Computed values

Q: What does PBE0-D3(BJ)//ωB97X-D3(BJ) give for the gas-phase silylation MoH2Cp2 + SiH4 → MoH2(SiH3)Cp + CpH (remark: not checked against measurements)?
A: The enthalpy change from reactants to products at 298 K is 246.8 kJ/mol.

Task: estimate the DFT-r2SCAN result for an In atom (bonded to 5 O; to 6 O without the defect; 2.77 Å from the defect) at an O vacancy (charge +2; the missing O was bonded to 3 In and 1 Ga; nearest metals In at 2.2 Å, Ga at 2.3 Å, In at 2.3 Å, In at 2.8 Å and Ga at 3.1 Å) in amorphous indium gallium oxide with an atomic In:Ga ratio of 3:1 (remark: not checked against measurements; a learned potential made the glass; without the cell's charged background, about 0.2 eV higher per unit of positive charge; with the core hole its sign may differ).
Answer: initial-state In 1s core-level binding energy shift relative to the In average in the defect-free film -0.13 eV and initial-state chemical shift of the In 1s XPS binding energy from the same atom's defect-free value 0.18 eV

Q: What does LAK on r²SCAN geometries give for a Zn atom (bonded to 4 O; 3.45 Å from the defect) at interstitial H (charge -1; as a hydroxyl; nearest metals Zn at 2.5 Å, In at 2.7 Å, Ga at 2.8 Å, In at 2.8 Å and In at 3.0 Å) in amorphous oxide with a metal composition of In:Ga:Zn = 1:3:2 (remark: such values missed their lab check; a learned potential made the glass; metals trap two of the electrons, and in HSE06 such forms are almost never as stable as charge +1; includes a lasting rearrangement of the glass)?
A: The electric quadrupole interaction constant C_Q(⁶⁷Zn) is -30.5 MHz.

Task: estimate the B2GP-PLYP-D3(BJ)//ωB97X-D3(BJ) result for the gas-phase ion-pair formation e⁻ + isoprene → CH3C(CH2)CHCH⁺ (rearranged) + H⁻ + e⁻ (parent molecule: 2-methyl-1,3-butadiene) (remark: not checked against measurements).
Answer: thermochemical threshold E_th(0 K) 10.92 eV

Task: estimate the transition-state theory on rev-vdW-DF2//r²SCAN+rVV10 result for the reaction MoCl4* + H2 → MoHCl3* + HCl on amorphous HfO2 slab (OH density 6.7 nm⁻²) after MoCl5 → MoCl4(ads) + Cl(ads) (1.19 nm² surface unit cell, gas-phase pressure of 10 Pa) (remark: not checked against measurements; one patch of a glass that a learned potential made).
Answer: log10 of the net rate per site in s⁻¹ at 150 °C, ignoring competing reactions -10.7, log10 of the net rate per site in s⁻¹ at 250 °C, ignoring competing reactions -8.1, log10 of the net rate per site in s⁻¹ at 350 °C, ignoring competing reactions -6.3 and log10 of the net rate per site in s⁻¹ at 450 °C, ignoring competing reactions -5.1

Q: What does TASK on r²SCAN geometries give for GaN in the P63mc structure containing 9.2×10²⁰ magnesium impurities per cubic centimeter on 2.08% of the gallium lattice positions (neutral dopants in a periodic supercell, undoped r2SCAN lattice parameters, without SOC) (remark: not checked against measurements)?
A: The impurity potential seen by holes 0.17 eV from E_V at a crystal momentum transfer of 0.61 Å⁻¹ (rms matrix element × V_cell) is 31 eV Å³.

Q: What does harmonic transition-state theory on rev-vdW-DF2 give for the reaction TiCpCl3* + SiCl3* → TiCpCl2* + SiCl4* on Si-terminated C54-TiSi2(111) (remark: this method missed its lab check on barriers; DFT didn't follow the whole path; further bonds break past the saddle)?
A: The base-10 logarithm of the per-site forward rate constant in s⁻¹ at 200 °C and unit coverages is 5.5, the base-10 logarithm of the per-site forward rate constant in s⁻¹ at 300 °C and unit coverages is 6.6, the base-10 logarithm of the per-site forward rate constant in s⁻¹ at 400 °C and unit coverages is 7.3 and the log10 of the reverse reaction rate per site in s⁻¹ at unit coverages and 300 °C is 10.9.

Q: What does r²SCAN-D4//PBE0-D3(BJ) give for the gas-phase reaction WCl(NMe2)5 → WCl(NMe2)4 + NMe2 (remark: not checked against measurements)?
A: The reaction enthalpy for bond cleavage at 298 K is 197.0 kJ/mol.

Q: What does r²SCAN+rVV10 give for the etch step *PtCl3 + *Cl → PtCl4(g) (the Pt is an adatom, and takes Cl from the terrace) on (111) surface of platinum carrying 3.7 Cl per nm² on the terrace (surface unit cell of 1.07 nm²) (remark: not checked against measurements; its electronic state is in doubt; the open-shell product is less sure)?
A: The E_rxn to the isolated products is 4.69 eV, the desorption energy of the product molecule is 4.60 eV and the product desorption energy, starting from its lowest-energy adsorption mode found is 4.83 eV.

Q: What does B2GP-PLYP-D3(BJ)//ωB97X-D3(BJ) give for the gas-phase dissociation NEtMe → C2H5 + NMe (parent molecule: ethylmethylaminyl radical) (remark: not checked against measurements)?
A: The D_0 is 3.01 eV.

Q: What does r²SCAN+rVV10 give for CF adsorbed on Ru(0001) precovered with 1 ML H in fcc hollows (coverage 0.99 per nm², reacted: CHF (with H from the surface, on Ru)) (remark: not checked against measurements; other products may be lower)?
A: The energy of reactive adsorption from the gas phase, negative for exothermic adsorption is -4.22 eV.

Q: What does DFT-HSE06 give for interstitial H in h-BN (space group P63/mmc) (at the measured lattice, charge -1, C3v symmetry)?
A: The H-B bond distance at the defect site is 1.204 angstrom.

Q: What does r²SCAN+rVV10 give for wurtzite AlN alloyed with In at 41.7% of the cation sites (fully relaxed Al28In20N48 supercell, one special quasi-random structure)?
A: The static k value perpendicular to the c-axis at fixed strain is 9.45 and the static relative permittivity ε_r along c at constant strain is 10.76.

Q: What does transition-state theory on r²SCAN+rVV10 (no better than guessing on published processes) give for the initial uptake of bis(ethylcyclopentadienyl)ruthenium after the inhibitor bis(dimethylamino)dimethylsilane (100 Pa; a full layer wherever it stays) on clean Ru(0001) vs. amorphous Al2O3 with 7.2 OH/nm² (10 Pa precursor partial pressure) (remark: this method missed its lab check on sticking probabilities; first steps on ideal surfaces, not a film's selectivity; one patch of a glass that a learned potential made; the slab has a lower form; this approach missed its lab check on selectivity; uptake on Ru(0001) is rough)?
A: The decadic logarithm of the uptake rate ratio r(Ru(0001))/r(Al2O3) at 150 °C is 34.8.

Task: estimate the DFT-HSE06 result for wurtzite GaN with Mg on 25% of the cation sites and Zr on 25% of the cation sites (stress-free, one quasi-random Ga24Mg12Zr12N48 cell, single domain) (remark: the same calculation in r2SCAN+rVV10 missed its lab check).
Answer: 33 component of the piezoelectric strain tensor d 28.1 pm/V, 31 component of the piezoelectric strain tensor d -9.6 pm/V, 15 component of the piezoelectric strain tensor d -3.1 pm/V and thin-film piezoelectric coefficient d33,f along c, substrate-clamped 15.53 pm/V

Task: estimate the harmonic transition-state theory on rev-vdW-DF2 result for the elementary step SiI2* → SiI* + I* on the Ni-terminated (100) surface of δ-Ni2Si (axes b < a < c) (remark: this method missed its lab check on barriers; the saddle has no imaginary mode on a rigid slab).
Answer: log10 of the probability of reaction per surface impingement from the gas at 300 °C 0.0

Task: estimate the harmonic transition-state theory on r²SCAN+rVV10//rev-vdW-DF2 result for the reaction acac* → CH3C(CH)O* + CH3CO* on Al/Co-terminated CoAl(110) (acac: acetylacetonate) (remark: the same calculation in rev-vdW-DF2 missed its lab check on barriers; the slab's lower magnetic state isn't used).
Answer: log10 of the forward rate coefficient in s⁻¹ at 200 °C 5.2, log10 of the forward rate coefficient in s⁻¹ at 300 °C 6.7, log10 of the forward rate coefficient in s⁻¹ at 400 °C 7.7 and log10 of the reverse reaction rate per site in s⁻¹ at unit coverages and 300 °C 4.5

Q: What does scalar-relativistic MP2 give for an isolated pair of neutral Xe and Tl atoms (lowest electronic state found, relative to the separate atoms) (remark: not checked against measurements; less sure, as one determinant describes the pair poorly)?
A: The energy relative to the separated atoms at R = 0.8 Å is 955.0 eV.

Task: estimate the r²SCAN+rVV10 + spin-orbit coupling result for sulfur ad-atom on a free-standing TiS3 sheet one layer thick (remark: such values missed their lab check).
Answer: donor level (+1/0) above E_v 0.07 eV, donor level (+1/0) below E_c 0.45 eV and ε(+1/0) vs. vacuum -5.52 eV

Task: estimate the r²SCAN+rVV10 result for a supported Au_3 cluster on a single layer of WS2 (lowest-lying isomer found, unreacted with the support) (remark: this method missed its lab check).
Answer: cluster binding energy per atom vs. separated adatoms on the surface (positive = bound) 1.06 eV, energy cost of splitting off one atom as an isolated adatom 1.15 eV, energy per atom above the bulk-metal reference 1.80 eV and per-atom atomization energy of the supported cluster, to free atoms and the bare surface 2.02 eV

Q: What does PBE0-D3(BJ)//ωB97X-D3(BJ) give for the gas-phase dissociative ionization e⁻ + MoMeCl4 → MoMeCl3 + Cl⁺ + 2 e⁻ (remark: not checked against measurements)?
A: The thermochemical threshold E_th(0 K) is 15.09 eV.

Task: estimate the DFT-PBEsol result for P substituting for Ni at the Σ5 (310)[001] symmetric tilt grain boundary in CsCl-type NiAl (one solute atom per 0.78 nm²) (remark: not checked against measurements; the solute relaxes over 1 Å off that site).
Answer: ΔE_seg for the lowest-energy segregation site, bulk NiAl substitutional reference (negative = attractive) -1.93 eV

Q: What does DFT-r2SCAN give for a free-standing 0.61 nm diameter [110] nanowire of Al3Ti (space group I4/mmm) (D022 structure, 10 atoms per repeat, as Al7Ti3)?
A: The proportion of bulk bonds up to 3.24 Å long missing from the unrelaxed as-cut structure is 47 % and the undercoordinated atom fraction (as cut, before relaxation) is 100 %.

Q: What does DFT-r2SCAN give for Br_O in corundum (aluminium oxide) (charge +1, atom: O with 4 Al at 1.75 to 2.07 Å, 3.9 Å from the defect)?
A: The ground-state Bader charge of O is -1.67 e and the Δq_Bader(O) relative to the pristine bulk is 0.00 e.

Task: estimate the PBE0-D3(BJ)//ωB97X-D3(BJ) result for the gas-phase electron-impact dissociative ionization e + IrBr(CO)2 → IrBr(CO)⁺ + CO + 2e (remark: not checked against measurements).
Answer: thermochemical threshold E_th(0 K) 11.68 eV

Task: estimate the r²SCAN-D4//ωB97X-D3(BJ) result for dissociative electron attachment to gas-phase TeOCl yielding Cl⁻ and TeO (remark: not checked against measurements).
Answer: thermochemical threshold E_th(0 K) -0.95 eV

Q: What does r²SCAN + T-matrix and Boltzmann transport give for Sn_P in zincblende boron monophosphide (space group F-43m) (-1 charge state, 1 × 10²⁰ defects per cm³, excluding phonon scattering by free carriers) (remark: this method missed its lab check on dopants that give free carriers)?
A: The LTC at 300 K with the defect modelled solely by its mass difference ΔM is 150 W m-1 K-1 and the lattice thermal conductivity at 300 K with defect scattering from force-constant changes only is 362 W m-1 K-1.

Task: estimate the DFT-PBEsol result for polar orthorhombic (Pca21) Hf0.25Zr0.75O2 with Ce on 3.12% of the cation sites (stress-free, one quasi-random Zr24Hf7CeO64 cell, uniform polarization reversal through the tetragonal structure) (remark: the same calculation in r2SCAN+rVV10 missed its lab check; real films switch at far lower fields).
Answer: intrinsic E_c from the steepest slope of the path (forward) 11.0 MV/cm and theoretical intrinsic coercivity from the steepest slope of the polarization-reversal path, backward 11.1 MV/cm

Q: What does HSE06-D3//r²SCAN+rVV10 give for SiCl2 adsorbed on monolayer MoS2 (freestanding) (molecular adsorption, coverage 0.72 nm⁻²) (remark: not checked against measurements)?
A: The adsorbate binding energy E_b (more negative = stronger binding) is -0.81 eV.

Task: estimate the B2GP-PLYP-D3(BJ)//ωB97X-D3(BJ) result for the gas-phase dissociative ionization e⁻ + ZnH(OSiMe3) → ZnH + OSiMe3⁺ (rearranged) + 2 e⁻ (remark: not checked against measurements).
Answer: thermochemical threshold E_th(0 K) 10.59 eV

Q: What does r²SCAN+rVV10 give for wurtzite ZnO alloyed with Mg at 75% of the cation sites (no applied stress, one quasirandom Mg36Zn12O48 supercell, single-domain homogeneous reversal by way of the h-BN-type structure) (remark: not checked against measurements)?
A: The energy of the polarization-reversed state with respect to the starting state, for a fixed dopant arrangement is -0.1 meV per formula unit.

Task: estimate the RPBE + transition-state theory with r²SCAN vibrations result for nickel monosilicide (space group Pnma) (Si-rich by 0.2 at.%) (remark: the same calculation in r2SCAN missed its lab check on diffusion in compounds; a lower path may exist).
Answer: diffusion activation energy Q in the a direction at 300 °C for net transport of entire formula units (not tracer diffusion) 2.39 eV, base-10 logarithm of the formula-unit diffusion coefficient for net, non-tracer transport parallel to a, in cm²/s, at 100 °C -34.7, base-10 logarithm of the formula-unit diffusion coefficient for net, non-tracer transport parallel to a, in cm²/s, at 300 °C -23.4 and base-10 logarithm of the formula-unit diffusion coefficient for net, non-tracer transport parallel to a, in cm²/s, at 400 °C -20.3